- Ni5GaP (space group P4/mmm), +1.6% biaxial strain in the (100) plane: r²SCAN+rVV10 volume 11.3 Å³ per atom
- FeMnNi3 (space group Cmcm), at 2.5 GPa: MACE-MPA-0 (machine-learned potential) (remark: doubtful: it relaxed to a cell whose proportions differ from the given one's by over 8%) volume 11.4 Å³ per atom
- Ag4CuAuNb2Te8 (space group I-4m2), at 1.5 GPa: DFT-PBEsol volume 28.2 Å³ per atom
- Bi5InSr2 (space group I4/mmm), initially I4/mmm: DFT-PBEsol volume 30.6 Å³ per atom